With BEEF-vdW on rescaled rev-vdW-DF2 geometries, we obtain for the Si_Mo antisite 2.4 Å below the Si-terminated Mo₃Si(110) surface (remark: the same calculation in rev-vdW-DF2 missed its lab check on pure metals) a Si_Mo defect formation energy with chemical potentials from solid Si and solid Mo of 0.94 eV and an impurity segregation energy, E(this site) − E(same site type 4.1 Å deep) of -0.10 eV.

With rev-vdW-DF2, we obtain for Ni-terminated δ-Ni₂Si(100) with S substituted for one Si atom 0.6 Å below the surface (axes b < a < c, S relaxes off the site) a h_S above the clean-surface top atomic plane of 0.30 Å, an off-site displacement of S of 0.91 Å, a S–Ni nearest-neighbour distance of 2.17 Å, a S Bader charge of -0.56 e and a Δr_max (host atoms) of 0.27 Å.

Calculations on CpH adsorbed on Al-terminated Al3Ta(110) with rev-vdW-DF2 (remark: this method missed its lab check on binding energies) yield a harmonic Gibbs free energy of adsorption at 10 Pa and 200 °C of 0.40 eV, a harmonic Gibbs free energy of adsorption at 10 Pa and 300 °C of 0.66 eV and a harmonic Gibbs free energy of adsorption at 10 Pa and 400 °C of 0.93 eV.

With rev-vdW-DF2//r2SCAN+rVV10, we obtain for the reaction NH3(g) → N(surface) + 3/2 H2(g) on N adsorbed on clean Cu(111), coverage 6.1 nm⁻² (0.66 nm² cell) (remark: r2SCAN+rVV10 missed its lab check; a rebuilt layer, which a real surface needn't reach) a mean ΔE_rxn from zero up to this coverage of 2.03 eV.

With optB88-vdW//rev-vdW-DF2, we obtain for the reaction NiCp2(g) + 2 SiH3N(CH3)2(g) → NiSi2(s) + 2 CpH(g) + 2 HN(CH3)2(g) + H2(g) (remark: this method missed its lab check, putting depositions too far uphill) a ΔEel for the reaction of -1.43 eV, a ΔrG at 200 °C, pi = 1 bar for every gas of -2.37 eV, a ΔrG at 300 °C, pi = 1 bar for every gas of -2.60 eV and a ΔrG at 400 °C, pi = 1 bar for every gas of -2.82 eV.

With HSE06+rVV10 on r2SCAN+rVV10 geometries, we obtain for single Ru atom on suspended h-BN monolayer with a tetravacancy centred on one N whose 6 edge atoms are each terminated by one H (remark: the same calculation in r2SCAN+rVV10 missed its lab check) an energy of the transition state for crossing the sheet, with the free atom as zero of 0.18 eV and an energy at the through-sheet saddle point with respect to an adatom on the defect-free sheet of 0.99 eV.

Calculations on tetragonal (P42/nmc) ZrO2 with Gd on 6.25% of the cation sites and compensating vacancies on 1.56% of the O sites (clamped to the polar phase's (111) plane at 0% biaxial strain, in its own lowest orientation, one quasi-random Zr30Gd2O63 cell) with r2SCAN+rVV10 (remark: not checked against measurements) yield a minimum pseudocubic lattice parameter of 5.100 Å, an intermediate pseudocubic lattice parameter of 5.113 Å and a largest pseudocubic lattice parameter of 5.207 Å.

Calculations on a neutral As atom interacting with a neutral W atom in vacuum (lowest electronic state found, relative to the separate atoms) with scalar-relativistic ωB97M-V (remark: not checked against measurements; lacks spin-orbit coupling, which matters here) yield an E_int at R = 1.6 Å of 10.00 eV, an E_int at R = 1.8 Å of 1.104 eV, an E_int at R = 2 Å of -2.225 eV and an E_int at R = 2.2 Å of -3.016 eV.

Calculations on H2 adsorbed on amorphous SiO₂ surface with 4.1 OH groups per nm² after bis(tert-butylimido)bis(dimethylamido)molybdenum reacts with O-H* to form O-Mo(NtBu)2(NMe2)* and release dimethylamine (1.45 nm² cell) with r2SCAN+rVV10 (remark: one patch of a glass that a learned potential made; the slab has a lower form) yield a shortest distance from the molecule's H to the surface's Si of 3.31 Å and a Bader charge of the adsorbate of 0.00 e.

Calculations on gaseous AlC13H29N2O2, the monomer of Al2(C12H26N2O2)2(Me)2 (C12H26N2O2 has SMILES CN(C)CCN(CC(C)(C)[O-])CC(C)(C)[O-]) (from the crystal with space group P21/c, 2 formula units per primitive cell) with rev-vdW-DF2 yield a permanent dipole moment of 6.11 D.

With HSE06-D3//r2SCAN+rVV10, we obtain for Zr(NMe2)4 adsorbed on Ge(100)-(2×1), with one Cl on each dimer atom (coverage 0.78 per nm², intact) (remark: not checked against measurements; the gap nearly closes, so it's sensitive to the cell and method; at best metastable, as a reacted form is lower in r2SCAN+rVV10) an adsorption energy (negative if bound) of -0.66 eV.

With scalar-relativistic ωB97M-V, we obtain for a neutral Be atom interacting with a neutral Ga atom in vacuum (lowest electronic state found, relative to the separate atoms) (remark: not checked against measurements) an E_int at R = 0.35 Å of 709.9 eV, an E_int at R = 0.4 Å of 515.7 eV, an E_int at R = 0.45 Å of 383.4 eV, an E_int at R = 0.5 Å of 287.3 eV, an E_int at R = 0.6 Å of 163.2 eV and an E_int at R = 0.7 Å of 96.28 eV.